Computed values

## C3 Fe3 Hf2 V4 [C2/c, no. 15]
r2SCAN results
total magnetic moment per atom: 0.00 Bohr magnetons per atom

## ZnAlAsS [R3m], As vacancy
r2SCAN with HSE06 band edges results
remark: further charges may be stable
ZPL energy for hole capture by the -1 charge state: 1.21 eV
E_rel (h⁺ capture at q = -1): 0.66 eV
photoluminescence peak energy for radiative recombination of a valence-band hole with the defect in charge state -1: 0.55 eV
PL FWHM (300 K, hole capture, initial charge -1): 0.45 eV

## SrMgPd [Pnma], neutral Mg vacancy, Mg-rich
r2SCAN results
formation enthalpy: 1.20 eV

## Cu2 Hg1 Se4 Si1 [Pmn2₁, no. 31], small electron polaron
r2SCAN results
remark: no self-trapped carrier was found
E_trap: 0.00 eV

## Zn2GaO2N [Cmc21], (010) surface, ending in Zn2GaO2N over Zn2GaO2N
r2SCAN results
surface energy γ: 1.39 J/m²

## Bi2 O1 S2(010) slab [Cmc2₁, no. 36], S termination above Bi, from the bulk band edges
HSE06 results
EA: 3.07 eV

## ZnO [P63mc], Pd migration by the interstitial mechanism, wurtzite, charge +1, unpaired electrons: 1
HSE06 results
2D migration barrier in the (0 0 1) plane: 0.46 eV

## CaP [P-62m], Ge on P's site, site 4h at 1/3 2/3 0.2, in the growth that favours it most
r2SCAN with HSE06 band edges results
formation energy for E_F in the middle of the band gap: 1.11 eV

## Ge (germanium), complex formed by substitutional boron and substitutional silicon (B_Ge–Si_Ge)
HSE06 results
μ_spin(q = -1): 0 Bohr magnetons

## C1 F1 N2 Y1 [P2₁/m, no. 11], silicon-on-nitrogen substitution (Si_N), Wyckoff position 2e at (0.56, 0.25, 0.78)
r2SCAN with HSE06 band edges results
remark: further charges may be stable
(2+/3+) thermodynamic transition level above the valence band edge: 1.39 eV
(2+/3+) thermodynamic transition level below the conduction band edge: 3.17 eV
(1-/0) thermodynamic transition level above the valence band edge: 2.79 eV
(1-/0) thermodynamic transition level below the conduction band edge: 1.76 eV

## GaP (gallium monophosphide), complex formed by a zinc-on-gallium substitution and a missing gallium atom (Zn_Ga–V_Ga)
HSE06 results
remark: the host may rearrange around Zn_Ga–v_Ga(-2); Zn_Ga–v_Ga can rearrange into a lower defect; v_Ga can rearrange into a lower defect
pair binding energy (energy cost of separating the pair) for E_F at midgap: -0.41 eV

## Ge5 Ti6(010) slab [Ibam, no. 72], Ge termination above Ti
r2SCAN results
work function: 4.77 eV